Calculated properties

aqueous [ScCl(H2O)5]²⁺ ion, six-coordinate octahedral, total spin 0 | B3LYP-D4/C-PCM with 12 explicit outer waters | mean length of the Sc–Cl bonds 2.417 Å | d_avg(Sc–OH₂) 2.150 Å | H-bond count with outer waters (solute as donor) 9 | number of HOH···solute hydrogen bonds from the outer waters 1